DFT results

Crystal  Symmetry  Theory  Remark  BaPtAuBiSb–BaPtAuAsSb mixing energy (P21/m endmembers as reference) [meV per atom]
Ba2Pt2Au2BiAsSb2  Pm  rSCAN  doubtful: it includes the strain energy of another functional's geometry  8.786